Calculated properties

| crystal | symmetry | theory | min. Na–1NN distance [angstrom] | maximum first-shell Na–neighbour separation r_max [angstrom] |
|---|---|---|---|---|
| Na2AuCoO4 | Pm | GGA-PBEsol | 2.319 | 2.589 |
| hexasodium disilicate | P2/c, monoclinic | r²SCAN | 2.220 | 2.515 |
| NaTiSe4 | P21/c, monoclinic | HSE | 2.979 | 3.677 |
| NaTaI6 | C2/m, monoclinic | HSE06+D3 | 3.114 | 3.375 |